{"compound": "MgO (magnesium monoxide)", "system": "vanadium-for-Mg substitution, net charge: +1, number of unpaired electrons: 2", "method": "r²SCAN", "on-site force constant of V (softest direction) [eV/Å²]": 20.8, "on-site force constant of V (intermediate direction) [eV/Å²]": 20.8, "on-site force constant of V (stiffest direction) [eV/Å²]": 23.4}